* bare (110)-oriented tungsten surface, N atom (bonded to N, and to 3 W of the surface) of intact adsorbed N2O, adsorbed at a surface density of 0.88 × 10¹⁴ per cm²: r2SCAN on r2SCAN+rVV10 geometries (remark: at best metastable, as a reacted form is lower) N Bader charge (ground state) -0.86 e, QTAIM charge of N in the presence of the core hole, including the hole's charge -0.90 e, Bader electrons gained by the adsorbate upon core-hole creation (overestimates the charge transfer) 0.87
* the gas-phase protolysis RuO(OH)F3 + H2O → RuO(OH)2F2 + HF: PW6B95-D3(BJ)//ωB97X-D3(BJ) (remark: the same calculation in ωB97M-V missed its lab check on activation energies) H(TS) − H(separated reactants) at 298 K on the singlet (S = 0) surface 9.2 kJ/mol